DFT results

NiPtBi in P-3m1 / r²SCAN+rVV10 / average Bader charge of Ni: 0.19 e / average Bader charge of Pt: -0.75 e / average Bader charge of Bi: 0.56 e